Simulation summary

crystal, case, functional, remark, "log10(r_net / s⁻¹) per site at 150 °C, competing reactions neglected", "log10(r_net / s⁻¹) per site at 250 °C, competing reactions neglected", "log10(r_net / s⁻¹) per site at 350 °C, competing reactions neglected"
amorphous SiO2 with 4.1 OH per nm², "reaction O-H* + Hf(NO3)4 → O-Hf(NO3)3* + HNO3 at a full inhibitor layer of acetic acid (bound by AcOH + OH* → C2H3O2* + H2O; 3.4 per nm²), 1.45 nm² cell, gas at 10 Pa", transition-state theory on ωB97M-V//r²SCAN+rVV10, not checked against measurements; one patch of a glass that a learned potential made; the slab has a lower form; with estimated vibrations, -6.6, -4.8, -4.6